Calculations on 197Au Mössbauer spectroscopy of Y2Ni3AuSi4 [P-4m2, tetragonal] with r²SCAN yield a quadrupole splitting ΔEQ of Au of -0.62 mm/s, a principal EFG component Vzz at the Au site of -5.85 ×10²¹ V/m² and an asymmetry parameter of the electric field gradient at Au of 0.00.